Simulation summary

- LaBaON (space group R3m, rhombohedral): r²SCAN linear pressure coefficient of Eg -49.8 meV/GPa, computed bandgap volume deformation potential αV 4.66 eV, computed volume deformation potential of the minimum direct band gap 4.66 eV, bulk modulus under hydrostatic loading 93.6 GPa
- RbErTe4 (space group P4/nbm): r2SCAN+rVV10 shifted to the HSE06 gap (remark: 4f levels left out) computed absorption onset relative to the band gap 1.27 eV, direct absorption onset at α = 10 μm⁻¹ 1.96 eV, α_dir(589 nm) 13 per μm, ideal solar cell efficiency η (thickness L = 0.5 μm, direct absorption) 5.3 %
- Ta7Ir (space group Pm-3): r²SCAN Re εr at 633 nm wavelength 1.5, imaginary part of the relative permittivity at 633 nm 30
- GaMn4Cr (space group C2/m, monoclinic): r²SCAN net magnetic moment μ 0.0 μB/atom
- NpRb2S3 (space group C2/m, monoclinic): r2SCAN+rVV10 shifted to the HSE06 gap computed absorption onset relative to the band gap 0.04 eV, direct absorption onset at α = 10 μm⁻¹ 2.67 eV, α_dir(589 nm) 0.00 per μm, ideal solar cell efficiency η (thickness L = 0.5 μm, direct absorption) 10.3 %
- Al6Cu6Y (space group Immm, orthorhombic): r²SCAN computed band gap 0.0 eV
- Ba3Bi(BO3)3 (space group R-3): r²SCAN principal component of the electric field gradient at the barium site 7.55 ×10²¹ V/m², Ba-site field-gradient asymmetry parameter 0.48, magnitude of the Ba quadrupole coupling constant 43.1 MHz, maximum barium nuclear quadrupole resonance (NQR) frequency 22.4 MHz, principal component of the electric field gradient at the boron site 3.05 ×10²¹ V/m², B-site field-gradient asymmetry parameter 0.19
- Al8CoY2 (space group P4/mmm, tetragonal): r²SCAN 4d-projected electron count per Y site in the occupied bands 2.7, centre of gravity of the occupied Y 4d states with respect to the Fermi energy -2.55 eV, 3d-projected electron count per Co site in the occupied bands 8.1, centre of gravity of the occupied Co 3d states with respect to the Fermi energy -1.90 eV, 3p-projected electron count per Al site in the occupied bands 2.1, centre of gravity of the occupied Al 3p states with respect to the Fermi energy -3.33 eV